Computed values

Formula & System & Functional & Remark & Result \\
\hline
hydroxylated α-cristobalite SiO2(101) with 4.9 single silanols per nm² & reaction O-H* + SiMe3(NMe2) + H2O → O-SiMe3* + HNMe2 + H2O (first ligand exchange), cell cross-section 1.63 nm² parallel to the surface & rev-vdW-DF2//r2SCAN+rVV10 & not checked against measurements & co-adsorption energy of both molecules before reaction, negative if bound -1.61 eV; reaction energy with both reactants and products at infinite separation -0.91 eV; reaction energy from separated reactants to adsorbed products, before desorption -1.86 eV; total desorption energy of the two gaseous products 0.95 eV \\
H-terminated Si(111) with one H per top-layer Si atom & etch step (*Si)3SiH + H2O(g) + H2O(g) → (*Si)2SiH(OH) + *SiH + H2O(g) (H2O breaking the Si-Si back bond, with a second H2O as the proton's relay), simulation cell with a 1.15 nm² cross-section parallel to the surface & rev-vdW-DF2//r2SCAN+rVV10 & not checked against measurements & co-adsorption energy of both molecules before reaction (negative if bound) -0.44 eV; energy of the separated products relative to the separated reactants 0.16 eV; reaction energy from the separated reactants to the adsorbed products, before desorption -0.21 eV; energy change on desorption of the gaseous product 0.37 eV \\
(0001) face of beta-Si3N4 carrying 6.0 NH2 and 6.0 NH groups per square nanometer & etch step (*N)2(*NH)SnF + HF(g) + H2O(g) → (*N)2SnF2···*NH2 + H2O(g) (HF adding across the Sn-N back bond (to *NH), with H2O as the proton's relay; Sn in place of the reacting Si atom), computational cell spanning 1.50 nm² in the surface plane & rev-vdW-DF2//r2SCAN+rVV10 & not checked against measurements & co-adsorption energy of the two reactant molecules (negative if bound) -1.28 eV; E_rxn (non-interacting products minus non-interacting reactants) -1.11 eV; reaction energy from separated reactants to adsorbed products -1.54 eV; E_des of the gaseous product 0.43 eV \\